InGaZnO₄ in the amorphous phase, In atom (with a share of the trapped electrons; neighbours O at 2.15, 2.20, 2.35 and 2.37 Å; nearest metal Zn at 2.88 Å; 1.84 Å from the defect) at an O vacancy (charge 0; the missing O was bonded to 2 In and 1 Zn; nearest metals Zn at 1.7 Å, In at 1.8 Å, In at 2.2 Å, Zn at 2.7 Å and Zn at 3.1 Å) / r2SCAN meta-GGA (remark: a learned potential made the glass) / gain of s electrons in the atom's sphere (relative to the same atom without the defect): 0.15